Simulation summary

amorphous indium gallium oxide with an atomic In:Ga ratio of 3:1, quenched, defect-free, sample ID 5; r²SCAN ΔSCF (remark: such values missed their lab check; a learned potential made the glass); change in the average core-level separation E_b(O 1s) − E_b(In 3d) compared with the In2O3 crystal: -0.01 eV; shift in the mean binding-energy separation (O 1s minus Ga 2p) with respect to crystalline β-Ga2O3: -0.41 eV